Formula, Symmetry, Case, Functional, Remark, Result
C15 TaCo2, Fd-3m, "Fe substituting for Co, 1 in 16", DFT (PBE), doubtful, M_tot per cell 6.884 μB
ordered Si₀.₅Ge₂.₅N₄, Pm, "neutral Ge-site vacancy (V_Ge) (site 3 of 5), 28 atoms per supercell", DFT (LDA), -, M_tot per cell 4.001 μB; largest single-site spin moment (m_max) 0.728 μB
ordered CdS₀.₅Se₀.₅, P3m1, "P dopant on a S site (P_S), 1 out of 9", revPBE+D3(BJ), doubtful, M_tot per cell 0.207 μB; largest single-site spin moment (m_max) 0.068 μB
Ba2ZrSnO6, Fm-3m, "neutral Sn vacancy, 40-atom cell", DFT (r2SCAN), "doubtful: the moment doesn't fit the electron count, so bands are partly filled on this k-mesh", M_tot per cell 3.341 μB; largest single-site spin moment (m_max) 0.478 μB
In₂Ga₂Se₃Te, P3m1, "Si dopant on a Ga site (Si_Ga) (site 2 of 2), 1 out of 8", PBE+D3(BJ), doubtful, M_tot per cell 0.097 μB; largest single-site spin moment (m_max) 0.009 μB
CuAu-I In₀.₅Al₀.₅As, -, "neutral As-site vacancy (V_As), 32 atoms per supercell", DFT (PBE), doubtful, M_tot per cell 0.313 μB; largest single-site spin moment (m_max) 0.014 μB
Li2MnV3O8, R3, "neutral O vacancy (next to 1 Mn and 3 V), 28-atom cell", DFT (r2SCAN), -, M_tot per cell 16 μB; largest single-site spin moment (m_max) 4.345 μB
Pb3ZrTi2O9, Pm, "Nb substituting for Ti (5-fold site), 1 in 4", hybrid DFT (HSE06), doubtful, M_tot per cell 0.009 μB; largest single-site spin moment (m_max) 0.012 μB
ordered SnS₁.₇₅Se₀.₂₅, Pm, "N dopant on a S site (N_S) (site 7 of 7), 1 out of 14", PBE+D3(BJ), doubtful, M_tot per cell 0.999 μB
Li₂ZrTeO₆, R3, "Ni dopant on a Li site (Ni_Li) (site 2 of 2), 1 out of 8", DFT (r2SCAN), "doubtful: the moment doesn't fit the electron count, so bands are partly filled on this k-mesh", M_tot per cell 2.108 μB; largest single-site spin moment (m_max) 1.630 μB
VW2NbS8, Pmm2, "Cl substituting for S (site 3 of 4), 1 in 16", PBE+D3(BJ), doubtful, M_tot per cell 0.876 μB; largest single-site spin moment (m_max) 0.246 μB
fergusonite YNbO4, C2/c, "neutral Y-on-Nb antisite, 24-atom cell", DFT (r2SCAN), -, M_tot per cell 2 μB; largest single-site spin moment (m_max) 0.514 μB
BN, P6̄m2, "C dopant on a N site (C_N) (site 1 of 2), 1 out of 18", DFT (LDA), doubtful, M_tot per cell 1 μB
In2PN, P-4m2, "Si substituting for P, 1 in 8", PW91, doubtful, M_tot per cell 0.207 μB; largest single-site spin moment (m_max) 0.057 μB
SnSi2CGe2, P3m1, "Ga substituting for Sn (4-fold site), 1 in 6", PBE0, doubtful, M_tot per cell 0.500 μB; largest single-site spin moment (m_max) 0.065 μB
ordered In₀.₂₅Ga₀.₇₅N, P6₃mc, "neutral Ga self-interstitial (Gaᵢ), 48 atoms per supercell", DFT (r2SCAN), -, M_tot per cell 0.926 μB; largest single-site spin moment (m_max) 0.101 μB
GaAl₅N₆, P3m1, "Si dopant on an Al site (Si_Al) (site 3 of 5), Si doping level: 5%", DFT (PBEsol), doubtful, M_tot per cell 0.184 μB; largest single-site spin moment (m_max) 0.010 μB
Al3B5N8, Cm, "neutral N vacancy (site 7 of 8), 32-atom cell", DFT (PBEsol), doubtful, M_tot per cell 0.342 μB; largest single-site spin moment (m_max) 0.048 μB
Hf₂ZrSe₆, R3̄, "neutral Hf-site vacancy (V_Hf), 36 atoms per supercell", optB86b-vdW, doubtful, M_tot per cell 0.374 μB; largest single-site spin moment (m_max) 0.029 μB
24R-SiC, -, "N dopant on a C site (N_C) (site 5 of 8), N doping level: 4.17%", PBE+D3(BJ), doubtful, M_tot per cell 0.248 μB; largest single-site spin moment (m_max) 0.010 μB
Bi₂O₂Se, I4/mmm, "neutral Bi-site vacancy (V_Bi), 25 atoms per supercell", PW91, "doubtful: the moment doesn't fit the electron count, so bands are partly filled on this k-mesh", M_tot per cell 1.329 μB; largest single-site spin moment (m_max) 0.147 μB
zinc-blende ZnSe, F-43m, "neutral Zn-on-Se antisite, 32-atom cell", DFT (PBEsol), -, M_tot per cell 2 μB; largest single-site spin moment (m_max) 0.247 μB
ScRuFe₂O₆, R3, "neutral antisite Fe on the Sc sublattice (Fe_Sc), 40 atoms per supercell", DFT (r2SCAN), doubtful, M_tot per cell 0.992 μB; largest single-site spin moment (m_max) 3.776 μB
Na₄HgP₂, R3̄m, "Si dopant on a P site (Si_P), 1 out of 8", DFT (r2SCAN), -, M_tot per cell 1 μB; largest single-site spin moment (m_max) 0.197 μB
2H-AgAlO₂, -, "neutral H at an interstitial site (Hᵢ), 32 atoms per supercell", DFT (PBEsol), doubtful, M_tot per cell 0.116 μB; largest single-site spin moment (m_max) 0.017 μB
Pb₂ZrTiO₆, Pmm2, "P dopant on an O site (P_O) (next to 2 Zr), P doping level: 8.33%", DFT (PBE), doubtful, M_tot per cell 0.957 μB
ordered Sc₀.₆In₀.₄N, C2/m, "Ti dopant on a Sc site (Ti_Sc) (site 1 of 2), Ti doping level: 11.1%", DFT (PBEsol), doubtful, M_tot per cell 0.403 μB; largest single-site spin moment (m_max) 0.209 μB
Mg₃InGaO₆, R3m, "P dopant on an O site (P_O) (site 3 of 6), 1 out of 18", rSCAN, -, M_tot per cell 1 μB; largest single-site spin moment (m_max) 0.338 μB
cubic ZnZrF₆, -, "neutral Zr-site vacancy (V_Zr), 32 atoms per supercell", DFT (LDA), -, M_tot per cell 4 μB; largest single-site spin moment (m_max) 0.474 μB
Y4AsO4Cl, P2/m, "N substituting for O (site 1 of 2), 25% N", LAK, "doubtful: the moment doesn't fit the electron count, so bands are partly filled on this k-mesh", M_tot per cell 0.667 μB; largest single-site spin moment (m_max) 0.244 μB
FeAlO₃, R32, "Mn dopant on a Fe site (Mn_Fe), 1 out of 8", DFT (PBEsol), -, M_tot per cell 1 μB; largest single-site spin moment (m_max) 3.397 μB
TiSn₂Se₆, P3̄m1, "Bi dopant on a Sn site (Bi_Sn), 1 out of 8", PBE+D3(BJ), doubtful, M_tot per cell 0.457 μB; largest single-site spin moment (m_max) 0.022 μB